CdTl₄P₄S in R3m, rhombohedral by PBEsol → compression modulus 55 GPa
TiGeO₄ in Cmmm, orthorhombic, uniaxial strain ε = -1.5% along [001] by DSH → computed bandgap 3.79 eV
MgGa3 in Pm-3m by vdW-DF-cx → DOS near EF (about ±0.2 eV) 0.361 states/eV per atom, ⟨vF⟩ 12.28 10⁵ m/s
vanadium tungsten silicide (V₂WSi₆) in C222, orthorhombic by r2SCAN+SOC → E_f -0.39 eV per atom
Mg₂Mn₂SiGe in Imma, orthorhombic by HSE06 (remark: not the ground state) → volume per atom 18.4 Å^3/atom
AuInSn in Pmn21 by PBEsol → DOS near EF (about ±0.4 eV) 0.403 states/eV per atom, GH 17.65 GPa, VRH-averaged elastic modulus E 48.59 GPa, polarization-averaged intraband plasma energy 5.940 eV, ⟨ρλ⟩ (orientational average) 13.01 10⁻¹⁶ Ω m², Poisson's ratio (Voigt–Reuss–Hill average) 0.377
Ca2ZrGeN4 in P2/m, at 4 GPa by PBEsol → volume per atom 12.1 Å^3/atom
KNa₄CuO₂Se in P4/mmm, tetragonal, uniaxial strain ε = -3% along [001] by N12 → volume per atom 20.3 Å^3/atom